First-principles data

BaIrGa2 [P63/mmc], (10-10) face, 7.4 Å slab / DFT (r2SCAN) / average distance from each atom to its closest neighbor 2.661 Å / film thickness measured between the outermost atomic centers 6.017 Å / separation of the closest pair of atoms 2.434 Å
TiTa5NiPt [Pmm2] / DFT (r2SCAN) / compression modulus 217 GPa
Cu4Zn3 [R-3], Al replacing Zn, substituted fraction x = 1/12 / hybrid DFT (HSE06) / near-Fermi-level density of states (DOS, window half-width ≈ 0.4 eV) 0.219 states/eV per atom
MnAl2 [Fddd], (010) face, 3.9 Å slab / PET-OMat-S (machine-learned potential) / γ_surf 1.85 J/m2
La3Pt2CuIn3 [P-62m], (10-10) face, 20.0 Å slab / r2SCAN+SOC / WF 2.77 eV
Rh2Sn [Pnma], (110) face, 5.0 Å slab / hybrid DFT (HSE06) (remark: doubtful: it includes the strain energy of another functional's geometry) / γ_surf 1.79 J/m2
Hf5GaSb3 [P63/mcm], Ge replacing Ga, substituted fraction x = 1/4 / hybrid DFT (HSE06) / near-Fermi-level density of states (DOS, window half-width ≈ 0.4 eV) 0.335 states/eV per atom
Cd3Hg3S5Te [P3m1], neutral native Cd interstitial, supercell size: 36 atoms, reference: pure elements / WC (remark: doubtful: it includes the strain energy of another functional's geometry) / E_f 0.82 eV